## Mg₃₀NiFeO₃₂ in P4/mmm, #123
r2SCAN+U shifted to the HSE06 gap results
direct absorption edge (α = 10 μm⁻¹): 6.30 eV

## BiAsN in C2/m, #12
r2SCAN+rVV10 shifted to the HSE06 gap results
remark: The value of refractive_index_at_long_wavelengths lies beyond what a crystal can have, so it's doubtful; The value of electronic_permittivity lies beyond what a crystal can have, so it's doubtful
direct absorption edge (α = 10 μm⁻¹): 0.58 eV

## K2MoF5 in C2/c
r2SCAN+U shifted to the HSE06 gap results
direct absorption edge (α = 10 μm⁻¹): 5.14 eV

## TlOsOCl₄ in C2/m, #12
r2SCAN+rVV10 shifted to the HSE06 gap results
direct absorption edge (α = 10 μm⁻¹): 1.37 eV
linear absorption coefficient (direct transitions, 589 nm): 76 per μm